Calculated properties

Li₄Ca₂MgSi₂N₆ in C2/m, No. 12, magnesium antisite on the lithium site, in the growth that favours it most / r²SCAN with HSE06 band edges (remark: further charges may be stable) / defect formation energy ΔHD,q (q = +1, EF = EV) -1.89 eV
KCuZrSe₃ in Cmcm, No. 63, zirconium vacancy, in the growth that favours it most / r²SCAN with HSE06 band edges / defect formation energy ΔHD,q (q = 0, EF = EV) 1.60 eV / defect formation energy ΔHD,q (q = -3, EF = EV) 2.58 eV / defect formation energy ΔHD,q (q = -4, EF = EV) 2.67 eV
monoclinic WO3 in P21/c, interstitial O, in the growth that favours it most / r²SCAN with HSE06 band edges (remark: further charges may be stable) / defect formation energy ΔHD,q (q = +2, EF = EV) -0.43 eV / defect formation energy ΔHD,q (q = +1, EF = EV) 1.23 eV / defect formation energy ΔHD,q (q = 0, EF = EV) 2.82 eV / defect formation energy ΔHD,q (q = -1, EF = EV) 5.86 eV / defect formation energy ΔHD,q (q = -2, EF = EV) 7.99 eV
RbGe3As3 in Pnma, N on As's site, site 4c at 0.12 0.25 0.42, in the growth that favours it most / r²SCAN+rVV10 with HSE06 band edges / defect formation energy ΔHD,q (q = 0, EF = EV) 1.74 eV / defect formation energy ΔHD,q (q = -2, EF = EV) 4.38 eV